Calculated properties

* fluorinated bixbyite In2O3(111), with 3.4 F per nm², reaction In* + F* + HCl(g) → InCl* + HF(g) at a top In atom (originally bonded to 3 O and 3 F), 1.78 nm² cell: RPBE//r2SCAN+rVV10 (remark: not checked against measurements) ΔE_rxn for the ligand-uptake step -0.18 eV
* surface-fluorinated bixbyite Y2O3(111) (F coverage: 3.1 atoms/nm²), reaction Y(acac)2* + F* + Hacac(g) → Y(acac)3* + HF(g) at a top Y atom (originally bonded to 3 O and 3 F), 1.94 nm² slab cell: r2SCAN+rVV10 (remark: not checked against measurements; a state may be metastable) ΔE_rxn for the ligand-uptake step 0.57 eV